[r2SCAN+rVV10 with HSE06 band edges] cubic LiBr (110) on orthorhombic Sr₂PdO₃ (001): valence band lineup (LiBr measured from Sr₂PdO₃) = -0.404 eV, conduction band lineup (LiBr measured from Sr₂PdO₃) = 3.70 eV
[r2SCAN+rVV10 with HSE06 band edges] cubic BaSe (100) on trigonal HfS₂ (0001): valence band lineup (BaSe measured from HfS₂) = 1.54 eV, conduction band lineup (BaSe measured from HfS₂) = 2.36 eV
[r2SCAN+rVV10 with HSE06 band edges] Fm-3m LiBr(100) on Fd-3m MgAl2O4(110): valence band lineup (LiBr measured from MgAl₂O₄) = 1.01 eV, conduction band lineup (LiBr measured from MgAl₂O₄) = -0.128 eV
[r2SCAN+rVV10 with HSE06 band edges] cubic MgO (100) on hexagonal AgAlO₂ (10-10): valence band lineup (MgO measured from AgAlO₂) = 0.106 eV, conduction band lineup (MgO measured from AgAlO₂) = 3.92 eV